{"compound": "an O vacancy in amorphous Ga-Zn oxide (Ga:Zn = 2:1)", "system": "168-atom sample no. 3", "method": "HSE06 (relaxed in HSE06)", "remark": "a learned potential made the glass; not checked against measurements", "effective long-range hopping barrier with the deepest site as energy zero, charge +2 [eV]": 1.82}
{"compound": "H_i in a-In-Zn-O (In:Zn = 1:3)", "system": "153-atom sample no. 5", "method": "HSE06 hybrid DFT", "remark": "a learned potential made the glass; the activation energy is too high, to judge by measurements; the highest saddle's energy is only estimated", "effective long-range hopping barrier with the deepest site as energy zero, charge +1 [eV]": 1.45}
{"compound": "missing oxygen atom in a low-density amorphous InGaZnO4 network of 5.24 g/cm³", "system": "168-atom sample no. 1", "method": "r2SCAN meta-GGA", "remark": "a learned potential made the glass; not checked against measurements; corrected for the glass's own relaxation", "effective long-range hopping barrier with the deepest site as energy zero, charge +2 [eV]": 1.33}
{"compound": "V_O in amorphous In-Ga-Zn-O (In:Ga:Zn = 1:4:1 at. ratio)", "system": "mean over samples", "method": "HISS", "remark": "a learned potential made the glass; not checked against measurements", "effective long-range hopping barrier with the deepest site as energy zero, charge +2 [eV]": 1.81}
{"compound": "an O vacancy in amorphous In-Ga-Zn oxide (In:Ga:Zn = 4:1:1)", "system": "174-atom sample no. 4", "method": "HSE06 (relaxed in HSE06)", "remark": "a learned potential made the glass; not checked against measurements; corrected for the glass's own relaxation", "effective long-range hopping barrier with the deepest site as energy zero, charge +2 [eV]": 1.60}
{"compound": "H interstitial in amorphous In-Ga-Zn-O (In:Ga:Zn = 1:3:6)", "system": "154-atom sample no. 2", "method": "HISS", "remark": "a learned potential made the glass; the activation energy is too high, to judge by measurements", "effective long-range hopping barrier with the deepest site as energy zero, charge +1 [eV]": 1.33}
{"compound": "V_O in a-In-Zn-O (In:Zn = 1:1)", "system": "162-atom sample no. 7", "method": "DD-PBE0", "remark": "a learned potential made the glass; not checked against measurements; corrected for the glass's own relaxation", "effective long-range hopping barrier with the deepest site as energy zero, charge +2 [eV]": 1.44}
{"compound": "H interstitial in amorphous In-Ga-Zn-O (In:Ga:Zn = 5:1:3)", "system": "168-atom sample no. 2", "method": "HSE06 hybrid DFT", "remark": "a learned potential made the glass; the activation energy is too high, to judge by measurements", "effective long-range hopping barrier with the deepest site as energy zero, charge +1 [eV]": 1.70}
{"compound": "interstitial H in amorphous Ga-Zn oxide (Ga:Zn = 5:1)", "system": "174-atom sample no. 8", "method": "HSE06 hybrid DFT", "remark": "a learned potential made the glass; the activation energy is too high, to judge by measurements", "effective long-range hopping barrier with the deepest site as energy zero, charge +1 [eV]": 1.41}
{"compound": "interstitial H in amorphous In-Ga oxide (In:Ga = 3:1)", "system": "180-atom sample no. 2", "method": "HSE06 (relaxed in HSE06)", "remark": "a learned potential made the glass; the activation energy is too high, to judge by measurements", "effective long-range hopping barrier with the deepest site as energy zero, charge +1 [eV]": 1.24}
{"compound": "an O vacancy in amorphous In-Ga-Zn oxide (In:Ga:Zn = 10:1:1)", "system": "177-atom sample no. 2", "method": "DD-PBE0", "remark": "a learned potential made the glass; not checked against measurements; the highest saddle's energy is only estimated", "effective long-range hopping barrier with the deepest site as energy zero, charge +2 [eV]": 1.30}
{"compound": "V_O in amorphous In-Ga-Zn-O (In:Ga:Zn = 1:1:2 at. ratio)", "system": "162-atom sample no. 8", "method": "r2SCAN meta-GGA", "remark": "a learned potential made the glass; not checked against measurements; corrected for the glass's own relaxation", "effective long-range hopping barrier with the deepest site as energy zero, charge +2 [eV]": 1.02}
{"compound": "H interstitial in amorphous Ga2O3", "system": "180-atom sample no. 3", "method": "HSE06 (relaxed in HSE06)", "remark": "a learned potential made the glass; the activation energy is too high, to judge by measurements", "effective long-range hopping barrier with the deepest site as energy zero, charge +1 [eV]": 1.33}
{"compound": "an O vacancy in amorphous In-Ga-Zn oxide (In:Ga:Zn = 2:1:1)", "system": "171-atom sample no. 7", "method": "HISS", "remark": "a learned potential made the glass; not checked against measurements; the highest saddle's energy is only estimated; corrected for the glass's own relaxation", "effective long-range hopping barrier with the deepest site as energy zero, charge +2 [eV]": 1.37}
{"compound": "V_O in amorphous In-Ga-Zn-O (In:Ga:Zn = 5:1:6 at. ratio)", "system": "162-atom sample no. 1", "method": "DD-PBE0", "remark": "a learned potential made the glass; not checked against measurements; the highest saddle's energy is only estimated", "effective long-range hopping barrier with the deepest site as energy zero, charge +2 [eV]": 1.22}
{"compound": "H interstitial in amorphous In-Ga-Zn-O (In:Ga:Zn = 2:3:1)", "system": "174-atom sample no. 4", "method": "HSE06 (relaxed in HSE06)", "remark": "a learned potential made the glass; the activation energy is too high, to judge by measurements", "effective long-range hopping barrier with the deepest site as energy zero, charge +1 [eV]": 1.35}
{"compound": "O-vacancy defect in amorphous In2O3", "system": "180-atom sample no. 1", "method": "HSE06 (relaxed in HSE06)", "remark": "a learned potential made the glass; not checked against measurements; corrected for the glass's own relaxation; a lower path may be missing", "effective long-range hopping barrier with the deepest site as energy zero, charge +2 [eV]": 0.94}
{"compound": "V_O in amorphous In-Ga-Zn-O (In:Ga:Zn = 3:2:1 at. ratio)", "system": "174-atom sample no. 1", "method": "HSE06 hybrid DFT", "remark": "a learned potential made the glass; not checked against measurements", "effective long-range hopping barrier with the deepest site as energy zero, charge +2 [eV]": 1.53}
{"compound": "H interstitial in amorphous In-Ga-Zn-O (In:Ga:Zn = 2:2:1)", "system": "168-atom sample no. 2", "method": "r2SCAN meta-GGA", "remark": "a learned potential made the glass; the activation energy is too high, to judge by measurements", "effective long-range hopping barrier with the deepest site as energy zero, charge +1 [eV]": 1.42}
{"compound": "H_i in a-In-Zn-O (In:Zn = 2:1)", "system": "168-atom sample no. 1", "method": "r2SCAN meta-GGA", "remark": "a learned potential made the glass; the activation energy is too high, to judge by measurements", "effective long-range hopping barrier with the deepest site as energy zero, charge +1 [eV]": 1.25}
{"compound": "V_O in a-In-Zn-O (In:Zn = 1:2)", "system": "156-atom sample no. 1", "method": "r2SCAN meta-GGA", "remark": "a learned potential made the glass; not checked against measurements", "effective long-range hopping barrier with the deepest site as energy zero, charge +2 [eV]": 1.49}
{"compound": "V_O in a-In-Ga-O (In:Ga = 1:1)", "system": "180-atom sample no. 3", "method": "HISS", "remark": "a learned potential made the glass; not checked against measurements; the highest saddle's energy is only estimated; corrected for the glass's own relaxation", "effective long-range hopping barrier with the deepest site as energy zero, charge +2 [eV]": 1.83}
{"compound": "V_O in a-In-Zn-O (In:Zn = 5:1)", "system": "mean over samples", "method": "DD-PBE0", "remark": "a learned potential made the glass; not checked against measurements", "effective long-range hopping barrier with the deepest site as energy zero, charge +2 [eV]": 1.19}
{"compound": "H_i in a-In-Ga-O (In:Ga = 2:1)", "system": "180-atom sample no. 7", "method": "r2SCAN meta-GGA", "remark": "a learned potential made the glass; the activation energy is too high, to judge by measurements", "effective long-range hopping barrier with the deepest site as energy zero, charge +1 [eV]": 1.39}
{"compound": "H_i in a-Ga-Zn-O (Ga:Zn = 1:1)", "system": "162-atom sample no. 7", "method": "HSE06 (relaxed in HSE06)", "remark": "a learned potential made the glass; the activation energy is too high, to judge by measurements", "effective long-range hopping barrier with the deepest site as energy zero, charge +1 [eV]": 1.30}
{"compound": "interstitial H in amorphous In-Ga-Zn oxide (In:Ga:Zn = 3:1:1)", "system": "168-atom sample no. 3", "method": "DD-PBE0", "remark": "a learned potential made the glass; the activation energy is too high, to judge by measurements; corrected for the glass's own relaxation", "effective long-range hopping barrier with the deepest site as energy zero, charge +1 [eV]": 1.43}
{"compound": "H_i in a-Ga-Zn-O (Ga:Zn = 1:2)", "system": "156-atom sample no. 1", "method": "r2SCAN meta-GGA", "remark": "a learned potential made the glass; the activation energy is too high, to judge by measurements", "effective long-range hopping barrier with the deepest site as energy zero, charge +1 [eV]": 1.20}
{"compound": "V_O in a-In-Ga-O (In:Ga = 1:5)", "system": "180-atom sample no. 1", "method": "HSE06 hybrid DFT", "remark": "a learned potential made the glass; not checked against measurements", "effective long-range hopping barrier with the deepest site as energy zero, charge +2 [eV]": 1.65}
{"compound": "V_O in amorphous In-Ga-Zn-O (In:Ga:Zn = 1:2:1 at. ratio)", "system": "171-atom sample no. 5", "method": "HSE06 (relaxed in HSE06)", "remark": "a learned potential made the glass; not checked against measurements; corrected for the glass's own relaxation", "effective long-range hopping barrier with the deepest site as energy zero, charge +2 [eV]": 1.61}